compound	system	theory	result
Bi single atom on pristine 1H-phase WS2 monolayer, free-standing	adatom at its binding site	r2SCAN+rVV10	atoms-in-molecules (AIM) charge on Bi 0.10 e; Hirshfeld moment on Bi 2.68 Bohr magnetons; N↑ − N↓ 3 Bohr magnetons; shortest bismuth–sulfur distance 3.61 Å
one Bi atom on free-standing graphene with a divacancy whose 4 rim atoms are alternately substituted by N and O	adatom at its binding site	r2SCAN+rVV10	atoms-in-molecules (AIM) charge on Bi 0.66 e; shortest bismuth–nitrogen distance 2.29 Å